{"compound": "W2SO5", "space_group": "P4mm", "system": "applied [001]–[110] shear of +2.4%", "method": "HSE06 hybrid DFT", "computed band-gap energy [eV]": 1.65}
{"compound": "AlCrRh4Ga2", "space_group": "P4/mmm", "system": "external pressure of 6 GPa", "method": "HSE06 hybrid DFT", "computed band-gap energy [eV]": 0.00}